Simulation summary

Task: estimate the HSE06 (partly with r2SCAN force constants) + T-matrix and Boltzmann transport result for S on C's site in 3C-SiC (F-43m) (charge +2, no free-carrier scattering, 1e20 defects/cm³) (remark: the same calculation in r2SCAN missed its lab check on dopants that give free carriers; the defect's scattering is probably a little low; may not be converged in the phonon mesh).
Answer: drop in κ_lat at T = 300 K 39 % and defect contribution to the thermal resistivity at 300 K 1.2 m K/kW